Calculated properties

compound  symmetry  system  method  remark  result
slab model of the tetragonal HfO2 (100) surface (P42/nmc, free-standing, 8 cation layers)  -  indexed with a = 3.6 Å, b = 3.6 Å, c = 5.2 Å, 1 × (O → 2 F) per 37 Å² surface cell on each side  one-shot HSE06 on r2SCAN+rVV10 orbitals and geometries  not checked against measurements; it may have no barrier to the lower form; only metastable  γ_surf (mean of both faces, relative to the crystal and free HF and H2O at 0 K) 0.26 J/m2
α-cristobalite SiO2(101) with 4.9 single silanols per nm²  -  band of the Hf-O stretch of O bonded to Hf (one mode per cell) at the reacting site after the step O-HfCl3* + O → O-HfOCl2* + Cl (earlier: HfCl4 binds at O-H and loses Cl as HCl), 1.6 nm² cell  rev-vdW-DF2  the product may have lower forms  average interatomic distance in the bonds that stretch 1.953 angstrom
amorphous ZrO2 between TiN(001) electrodes with 5.2 more O per nm²  -  O vacancy (2.0 Å into the amorphous ZrO2 from the electrode's outer plane; nearest its centre are O at 0.4 Å, Zr at 1.9 Å and Ti at 2.0 Å) in a stack  PBEsol on r2SCAN geometries  atoms' shifts narrowly missed their lab check; one small model of the interface; includes a wider rearrangement of the stack; atoms move off their sites; the defect has rebonded away from its first site  change in initial-state O 1s binding energy caused by the defect at one atom 3.3 Å from its centre 0.05 eV; change in initial-state N 1s binding energy caused by the defect at one atom 3.3 Å from its centre 0.18 eV; change in initial-state O 1s binding energy caused by the defect at one atom 3.4 Å from its centre -0.07 eV; change in initial-state Ti 2p binding energy caused by the defect at one atom 3.4 Å from its centre 0.01 eV; change in initial-state O 1s binding energy caused by the defect at one atom 3.5 Å from its centre 0.32 eV
surface reaction CH3OH* → CH3O* + H* over Rh(111) at a Me-amd coverage of 2.5 per nm²  -  1.57 nm² cell, Me-amd: N,N'-dimethylacetamidinate  harmonic transition-state theory on RPBE//rev-vdW-DF2  any barrier to entering the layer is left out  log₁₀ of the reaction probability per gas-surface collision at 300 °C, without blocking by the layer -12.8
orthorhombic HfO2(100) film on an amorphous SiO2 substrate  -  Hf atom (bonded to 1 H at 1.95 Å and 7 O at 2.02 to 2.35 Å; bonded to the added H; 1.0 Å into the orthorhombic HfO2 from the interface) at interstitial H (charge -1; 1.1 Å into the orthorhombic HfO2 from the interface) in a stack  r2SCAN ΔSCF on HSE06 geometries  atoms' shifts narrowly missed their lab check; one small model of the interface; the frozen core made Hf's shifts 21% too large in test molecules  Hf 4f core-level shift relative to the same atom in the defect-free structure -0.67 eV
amorphous Ga-Zn oxide (Ga:Zn = 1:5)  -  Zn atom (neighbours O at 1.94, 1.97, 2.04 and 2.05 Å; nearest metal Ga at 3.18 Å; 5.08 Å from the defect) at an O vacancy holding one H (charge 0; as H on metal; the missing O was bonded to 2 Ga and 1 Zn; nearest metals Ga at 1.9 Å, Ga at 2.1 Å, Zn at 2.5 Å, Zn at 2.8 Å and Zn at 2.8 Å)  HSE06 on r2SCAN geometries  a learned potential made the glass; it may ionize in a larger cell; this form is never the stable one in HSE06  N_s↑ − N_s↓ in the atom's PAW sphere 0.002 electrons; p-projected spin density integrated over the atomic PAW sphere 0.001 electrons; local d spin magnetization in the PAW sphere 0.000 electrons
IrSi  Pnma  W migration by the vacancy mechanism, on Ir's site, paired with a vacancy of Ir, axes b < a < c  optB86b-vdW on r2SCAN geometries  not checked against measurements  impurity–vacancy binding energy (positive if attractive) 0.10 eV
a-InGaZnO4 obtained at a quenching rate of 3 K ps⁻¹  -  Ga atom (bonded to 4 O at 1.82 to 1.86 Å) (the 2nd highest in coupling of 3 such), non-defective cell, melt-quench realization 6  r2SCAN with semicore states  such values missed their lab check; a learned potential made the glass; the sign means little, as η is near 1  ⁷¹Ga quadrupole coupling C_Q (eQV_zz/h) 9.3 MHz